r2SCAN gives a small electron polaron in tetragonal Ga3 Ru1 (P42/mnm) (remark: no self-trapped carrier was found) a stabilisation energy of the self-trapped state of 0.00 eV.
r2SCAN+U gives tetragonal O4 V2 Zn1 (I41/a) a minimum Zn–O interatomic distance of 1.97 Å and a minimum V–O interatomic distance of 2.00 Å.
r2SCAN predicts that a (031)-oriented surface of orthorhombic Fe2 O1 S2 Sr1 (Pmmn) (top layer half a layer of O, then 2 S) has a work function φ of 4.28 eV.
r2SCAN gives a neutral missing O atom (V_O) in trigonal Ba1 O2 Zn1 (P3121) (O-rich conditions) a formation energy without structural relaxation of 5.04 eV and a change in net magnetic moment of 0.0 Bohr magnetons.
r2SCAN predicts that a (100)-oriented surface of orthorhombic La1 Pt2 Sr1 (Amm2) (top layer half a layer of SrPt, then LaPt) has a work function φ of 2.45 eV.
r2SCAN with HSE06 band edges gives a C substitutional on O (C_O) in orthorhombic Mg1 O5 Se2 (Pbcn) (4c site at fractional coordinates (0, 0.43, 0.25), growth optimized for forming this defect) (remark: further charges may be stable) a midgap formation energy of 6.49 eV.
HSE06 gives the (101) surface of BaMnSbF (P4/nmm) (ending in Ba over MnF, from the bulk band edges) an ionisation energy of 2.88 eV.
r2SCAN gives a (001)-oriented surface of monoclinic As1 Cu3 S1 Se3 (Cm) (top layer half a layer of Se, then CuAs) a work function φ of 5.67 eV.
r2SCAN gives a (001)-oriented surface of orthorhombic Sc1 Sn3 (Cmcm) (top layer Sc1 Sn3, then Sc1 Sn3) a perpendicular relaxation of the outermost scandium atoms away from the slab's central plane of -0.16 Å.
r2SCAN gives a (110)-oriented surface of tetragonal Mo3 Nb4 W1 (P4/mmm) (top layer Mo3 Nb4 W1, then Mo3 Nb4 W1) a surface energy σ of 2.79 J m⁻².
r2SCAN predicts that a (001)-oriented surface of tetragonal Ir1 Pt1 Sn2 Sr1 (P4/nmm) (top layer half a layer of Sr, then Sn) has a work function φ of 2.53 eV.
r2SCAN with HSE06 band edges predicts that a Li interstitial (Li_i) in monoclinic Bi2 O13 P4 (C2/c) has a (+/0) charge transition level above the VBM of 4.78 eV and a (+/0) charge transition level below the CBM of 1.55 eV.
r2SCAN with HSE06 band edges gives a Ti interstitial (Ti_i) in triclinic Hf7 O16 Ti1 (P1) (in the growth limit that most favours this defect) (remark: further charges may be stable) a defect formation energy at the valence band maximum (q = +4) of -9.81 eV, a defect formation energy at the valence band maximum (q = +3) of -6.99 eV and a defect formation energy at the valence band maximum (q = +2) of -3.49 eV.
HSE06 predicts that a defect pair of a Si substitutional on Zr and a Si substitutional on Zr (Si_Zr–Si_Zr) in monoclinic ZrO2 (P21/c) (remark: some electrons of Si_Zr–Si_Zr(-2) may be the host's own) has a magnetic moment (q = -2) of 0 Bohr magnetons.
r2SCAN with HSE06 band edges gives V on Zn's site in Zn2Ge2As3P (C2) a number of unpaired spins in charge state +1 of 2 and a number of unpaired spins in charge state 0 of 3.
HSE06 gives a (10-1)-oriented surface of monoclinic B1 H1 O4 Zn2 (P21) (top layer OH, then Zn, from the bulk band edges) an electron affinity χ of 1.53 eV.
HSE06 gives a (011)-oriented surface of orthorhombic Cu1 Rh1 S4 Sn1 (Imma) (top layer half a layer of Sn, then Cu, from the bulk band edges) an ionisation energy of 5.63 eV.
r2SCAN with HSE06 band edges gives a substitutional P dopant (P_Ge) in Ge a number of unpaired spins in charge state +1 of 0.00 and a number of unpaired spins in charge state 0 of 1.
HSE06 gives a (110)-oriented surface of orthorhombic F2 N1 P1 (Cmc21) (top layer F, then F and P, from the bulk band edges) an electron affinity χ of 1.03 eV.
r2SCAN gives a (010)-oriented surface of orthorhombic ZnSiN2 (top layer N, then ZnSi) a position of filled surface states above the valence band edge of 0.39 eV, a surface LUMO depth below the bulk conduction band minimum of 0.42 eV and a tensile surface stress τ averaged over in-plane directions of -0.7 N/m.
r2SCAN predicts that a dilute La substitutional on Pd (La_Pd) in orthorhombic Pd3 S1 (Cmcm) (remark: with a chemical potential of -0.06 eV for the replaced atom) has an E_sol relative to the pure solute element of -2.65 eV.
r2SCAN with HSE06 band edges gives a Se substitutional on Sb (Se_Sb) in NbRuSb half-Heusler (in the growth limit that most favours this defect) (remark: further charges may be stable) a midgap formation energy of 0.74 eV.
r2SCAN with HSE06 band edges predicts that interstitial Mo in wurtzite GaN (P63mc) (remark: further charges may be stable) has a luminescence band width at room temperature for capture of an electron by the defect with charge +3 of 0.49 eV.
r2SCAN with HSE06 band edges predicts that interstitial Zn in Mg2ZnO3 (P-3m1) (remark: further charges may be stable) has a number of unpaired spins in charge state +2 of 0.00 and a number of unpaired spins in charge state +1 of 1.